We ran LAK on LaMgSi (space group I41md) (remark: doubtful: it includes the strain energy of another functional's geometry) and found that its E_f is -0.46 eV per atom. We ran DFT (PBEsol) on Hf2Zr2VN5 (space group R-3m, no. 166) and found that its E_f is -1.78 eV per atom. We ran SevenNet-l3i5 (machine-learned potential) on MnNi2 (space group I4/mmm) (remark: not the ground state) and found that its E_f is -0.09 eV per atom. We ran SevenNet-l3i5 (machine-learned potential) on TiMoN2 (space group P3m1, no. 156) and found that its E_f is -0.86 eV per atom. We ran DFT (r2SCAN) on CaCuSe2 (space group P4/mmm, no. 123) and found that its E_f is -1.05 eV per atom. We ran DFT (r2SCAN) on GaAlBN3 (space group P3m1, no. 156) and found that its E_f is -0.86 eV per atom. We ran DFT (PBE) on Ta2S5 (space group Pbam, no. 55) and found that its E_f is -0.68 eV per atom. We ran PET-OMat-S (machine-learned potential) on Ti4AlN3 (space group P63/mmc) and found that its E_f is -1.50 eV per atom.